Simulation summary

L12 CoNi3 (111); r²SCAN (remark: on (111), S nearest to Co, H to Ni); barrier to splitting adsorbed H2S in r2SCAN 0.09 eV; transition-state energy for splitting H2S in r2SCAN -0.44 eV
Mg5RhPd5Pb (space group I-4m2), (116) surface; r²SCAN (remark: on (116), nearest to Rh); barrier to splitting adsorbed H2S in r2SCAN 0.28 eV; transition-state energy for splitting H2S in r2SCAN -0.6 eV
MnPd5Cd4 (105) (space group #123); r²SCAN (remark: on (105), next to Pd); barrier to splitting adsorbed H2S in r2SCAN 0.43 eV; barrier to splitting gaseous H2S in r2SCAN 0.01 eV; transition-state energy for splitting H2S in r2SCAN 0.01 eV
Mn3Pd6Sn (001) (space group #12); r²SCAN (remark: on (001), next to Pd); barrier to splitting adsorbed H2S in r2SCAN 0.35 eV; transition-state energy for splitting H2S in r2SCAN -0.01 eV; energy of H2S's fragments side by side in r2SCAN -0.73 eV